* AuSnBi(110) surface (#216), d_slab = 7.2 Å: PET-OMAD-S (machine-learned potential) surface energy γ 0.44 J/m²
* ZrGeO₄(010) surface (#14), d_slab = 7.0 Å: WC (remark: doubtful: it includes the strain energy of another functional's geometry) surface energy γ 1.17 J/m²
* Ti₃Cu₂Al₄(010) surface (#12), d_slab = 4.2 Å: AM05 (remark: doubtful: it includes the strain energy of another functional's geometry) surface energy γ 1.92 J/m²
* WPd12 (Im-3), (001) surface, 11.0 Å film: r2SCAN surface energy γ 1.83 J/m²
* Ta₃TiC₃Si(010) surface (#8), d_slab = 4.6 Å: HSE06 (remark: doubtful: it includes the strain energy of another functional's geometry) surface energy γ 3.29 J/m²
* InGaTe3 (C2), (100) surface, 19.1 Å film: r2SCAN (remark: doubtful: the cell's symmetry or starting geometry may have kept it from a lower structure) surface energy γ 0.50 J/m²
* ordered Hg₀.₇₅Zn₀.₂₅Te(100) surface (#121), d_slab = 16.0 Å: r2SCAN surface energy γ 0.39 J/m²
* ordered Zr₀.₅Ti₁.₅CS(11-20) surface (#156), d_slab = 4.8 Å: r2SCAN surface energy γ 2.25 J/m²